Calculated properties

Within HSE06, FeBiPb2O6 [No. 12] is found to have a theoretical lowest direct bandgap of 2.01 eV and a theoretical Eg^SOC of 1.90 eV.
PaCrBiO6 [No. 163] was studied in r2SCAN, where its splitting between the top valence band and the next same-spin band equals 0.03 eV.
PuPbLi2Br8 [No. 2] was studied in r2SCAN+U, where its Br 4p orbital occupancy per atom equals 5.4 and its mean energy of the filled bromine 4p states measured from the valence band edge equals -1.52 eV.
UAg2Na2S4 [No. 12] was studied in r2SCAN, where its Na-site Vzz equals 0.95 ×10²¹ V/m², its asymmetry parameter η of the Na EFG tensor equals 0.15, its size of the Na NMR quadrupolar coupling CQ equals 2.39 MHz, its highest zero-field quadrupole resonance frequency of the Na nuclei equals 1.20 MHz, its Ag-site Vzz equals -3.61 ×10²¹ V/m² and its asymmetry parameter η of the Ag EFG tensor equals 0.47.
Tl3BiS3 [P21/m] was studied in HSE06, where its theoretical VBM–CBM gap equals 1.15 eV.
Within r2SCAN+rVV10 shifted to the HSE06 gap, La5KC2Cl10 [No. 14] is found to have a n∞ of 2.09, an optical permittivity ε_opt of 4.37, a refractive index at a wavelength of 589 nm of 2.26, a Δn(λ → ∞) of 0.209, an optical anisotropy Δn (589 nm) of 0.359 and an Abbe number of 5.3.
Zr6CI14 [Cmce] was studied in r2SCAN+rVV10 shifted to the HSE06 gap, where its theoretical excess of the optical onset over the energy gap equals 0.18 eV, its direct absorption onset at α = 10 μm⁻¹ equals 1.67 eV, its coefficient of direct absorption for 589 nm light equals 12 per μm and its photovoltaic efficiency limit of a 0.5 μm film from direct optical transitions equals 25.7 %.
Within r2SCAN+U, Ni2AgTeO6 [No. 1] is found to have an Ag-site Vzz of -14.3 ×10²¹ V/m², an asymmetry parameter η of the Ag EFG tensor of 0.28, a Te-site Vzz of -6.69 ×10²¹ V/m² and an asymmetry parameter η of the Te EFG tensor of 0.17.